## (102) tetragonal TiVCu surface (space group P4/nmm)
r2SCAN meta-GGA results
surface energy per unit area: 2.27 J m-2

## ilmenite-type MgGeO3 (space group R-3), temperature: 300
HSE06+D3 results
largest eigenvalue of the κl tensor at 300 K (HSE06 + BTE): 20.99 W/m-K
κL,avg (300 K, isotopically pure, BTE, HSE06): 20.22 W/m-K
four-phonon scattering fraction for heat-carrying phonons at 300 K (BTE, HSE06): 2.7 %
HSE06 BTE mean free path Λ50 at 50% thermal conductivity accumulation at 300 K: 76.9 nm
a-axis lattice thermal conductivity at 300 K (BTE, HSE06): 20.99 W/m-K
lattice contribution to the thermal conductivity along b at 300 K (Boltzmann transport, HSE06 hybrid functional): 20.99 W/m-K

## monoclinic Zr2CuSi2 (space group C2/m)
r2SCAN meta-GGA results
incompressibility: 153 GPa

## Na3HgBi (space group P21/m)
Meep, on r2SCAN+rVV10 results
dense-line contrast of the mask: 95.1 %
best focus (BF) difference between two pitches on the photomask: 18.7 nm

## hexagonal Cs2NaGaF6
r2SCAN meta-GGA results
calculated E_gap: 7.30 eV

## Cu3Se2 (space group P-421m)
r2SCAN meta-GGA results
remark: the magnetic order is undecided
net magnetization: 0.11 μB per atom

## monoclinic Pd5Se2 (space group C2/c)
r2SCAN meta-GGA results
ħω_p (r²SCAN): 2.71 eV
ρ(300 K) for 8 nm × 8 nm wire from r2SCAN: 121.7 uOhm cm
phonon-limited resistivity at 77 K from the Ziman formula (r2SCAN): 22.31 uOhm cm
τ_Drude (300 K, r2SCAN): 6.2 fs
phonon-limited temperature coefficient of resistivity α (r2SCAN, 300 K): 0.345 % per K
ratio of the largest to the smallest principal resistivity: 1.31

## trigonal Fe2Co3Ga (space group P-3m1)
r2SCAN, from the optical spectrum results
intraband plasma frequency: 5.46 eV

## orthorhombic Mn2VO5 (space group Pnma), gap: HSE06, wavelength: 193, period: 100, width: 30, height: 150
r2SCAN with the gap of HSE06, with independent particles results
optical constant n of the film at a wavelength of 193 nm: 2.21
optical constant k of the film at 193 nm: 1.04

## MgPdTe (space group F-43m), temperature: 300
Boltzmann equation in PBEsol results
remark: without scattering by electrons; metallic, and in good metals electrons carry most of the heat; the lattice part leaves out scattering by electrons, so may be too high
average lattice thermal conductivity at 300 K from the Boltzmann transport equation (PBEsol): 5.91 W/m-K
lattice thermal conductivity along the least conductive direction at 300 K (BTE, PBEsol): 5.91 W/m-K
max/min anisotropy ratio of κ_lat at 300 K from Boltzmann transport calculations using the PBEsol functional: 1.00

## triclinic Na2Cu5Ge4O14 (space group P-1)
r2SCAN+U results
incompressibility: 54 GPa

## trigonal Mg7Tl2 (space group P-31m)
r2SCAN meta-GGA results
net magnetization: 0.00 μB per atom

## rhombohedral ZnAl4As4Se (space group R3m)
r2SCAN+rVV10 results
incompressibility: 75 GPa

## tetragonal Y2CdGe2 (space group P4/mbm)
linear response in r2SCAN results
λ: 0.26

## (10-11) rhombohedral NaNi2IO6 surface (space group R3)
r2SCAN+U results
surface energy per unit area: 0.95 J m-2

## orthorhombic TaW5 (space group Cmmm)
r2SCAN meta-GGA results
net magnetization: 0.00 μB per atom